Simulation summary

We ran GFN1-xTB (tight binding) on epsilon-Ti₂N in P4₂/mnm, no. 136 and found that its softest optical mode frequency at q = 0 (negative if unstable) is -141.2 cm-1.